Computed values

formula & space group & method & remark & result \\
\hline
CaMg$_{2}$P$_{2}$ & #164 & GGA-PBEsol & without LO-TO splitting & highest phonon wavenumber at q = 0 (without LO–TO splitting) 327 cm-1 \\
TaVGe & #139 & optB88-vdW & - & theoretical band gap 0.00 eV \\
Y$_{4}$P$_{3}$Se & #139 & GGA-PBEsol & without LO-TO splitting & highest phonon wavenumber at q = 0 (without LO–TO splitting) 317 cm-1 \\
Sc$_{4}$ZrN$_{4}$ & #87 & GGA-PBEsol & - & second-order elastic constant C$_{33}$ 352.7 GPa; second-order elastic constant C$_{44}$ 122.6 GPa; Hill-averaged Poisson ratio 0.212; speed of sound (longitudinal, polycrystalline) 8.542 km/s; transverse sound velocity v$_{t}$ of the polycrystalline aggregate 5.162 km/s; Θ$_{D}$ (elastic) 729.3 K \\
YScIn$_{2}$N$_{4}$ & #12 & PET-OMat-S+D3(BJ) (machine-learned potential) & without LO-TO splitting & highest phonon wavenumber at q = 0 (without LO–TO splitting) 570 cm-1 \\
ordered In$_{2}$Se$_{2.5}$S$_{0.5}$ & #6 & r²SCAN & - & directional harmonic mean hole mass ⟨1/m$_{h}$*⟩⁻¹ 0.655 m_e \\
Ga$_{2}$Sb$_{4}$N$_{3}$As$_{3}$ & #25 & revTPSS & - & DOS near E$_{F}$ (about ±0.4 eV) 0.271 states/eV per atom \\
Ta$_{3}$AgAu$_{2}$ & #12 & HSE06 & - & formation energy 0.12 eV/atom \\